First-principles data

| crystal | system | functional | remark | ΔBE(Hf 4f7/2) vs. the substrate peak [eV] | Hf 4f7/2 CLS in the initial-state approximation, relative to the substrate peak [eV] | Hf 4f7/2 core-level shift from the substrate line (final-state part only) [eV] |
|---|---|---|---|---|---|---|
| hydroxylated (-111) face of monoclinic-phase HfO2 bearing 2.3 terminal and 2.3 bridging OH groups per square nanometer | surface Hf atom (bonded to 6 O, and to O of the adsorbate; 1.8 Å below the adsorbate-free surface's top heavy atom) beside intact adsorbed EtOH, surface coverage 0.76 nm⁻² | r2SCAN ΔSCF on r2SCAN+rVV10 geometries | its lab check passed, but had no case like this; less sure for a transition metal in a compound | 0.16 | 0.09 | 0.07 |